Computed values

When Li2Ni7 (space group P-31m) is calculated with DFT-r2SCAN, the volume is 10.6 Å³ per atom.